Computed values

r2SCAN gives P substituting for O in alpha-Ga2O3 a P site-projected magnetic moment inside the PAW augmentation sphere, defect charge +4 of 0.29 μB.

r2SCAN gives interstitial P in alpha-Al2O3 (R-3c) (remark: the spin is unsure; a lower state may be missing) a P site-projected magnetic moment inside the PAW augmentation sphere, defect charge +4 of 0.34 μB.